Computed values

According to HSE06, the (100) surface plane of Cu3Ag4 in I4mm (7.1 Å thick film) has an E_vac − E_F of 4.19 eV. When Hf (hcp, P63/mmc) is measured, the work function is 3.9 eV (photoemission). At the rSCAN level, the (0001) surface plane of hcp Hf in P63/mmc (12.5 Å thick film) shows an E_vac − E_F of 4.59 eV. At the r²SCAN+SOC level, the (110) surface plane of GaCuGe in F-43m (10.2 Å thick film) shows an E_vac − E_F of 4.60 eV. At the AM05 level, the (101) surface plane of PdNb2 in I4/mcm (7.9 Å thick film) shows an E_vac − E_F of 3.80 eV. At the PBEsol level, the (11-20) surface plane of Cd5S4Se in R-3m (5.8 Å thick film) shows an E_vac − E_F of 4.98 eV. According to HSE06, the (10-10) surface plane of Zn3PdPt2Zr3 in P-62m (6.2 Å thick film) has an E_vac − E_F of 3.82 eV. At the r²SCAN+SOC level, the (100) surface plane of GaCuZr in Pnma (12.9 Å thick film) shows an E_vac − E_F of 4.65 eV. At the PBEsol level, the (110) surface plane of GaFe2Ti in Fm-3m (4.1 Å thick film) (remark: doubtful) shows an E_vac − E_F of 4.18 eV. According to TASK, the (001) surface of Pd8CuSi2 in Immm (5.7 Å film) has an E_vac − E_F of 4.82 eV. At the PBEsol level, a (110) film of MoRu2Al (about 8 Å thick, with Pt for the outermost Ru) shows an E_vac − E_F of 4.78 eV. According to HSE06, a (001)-oriented film of RhTi (ca. 8 Å thick, outermost rhodium exchanged for iridium) has an E_vac − E_F of 4.60 eV. At the TASK level, the (110) surface of HfZrMoIr in F-43m (11.5 Å film) shows an E_vac − E_F of 3.75 eV.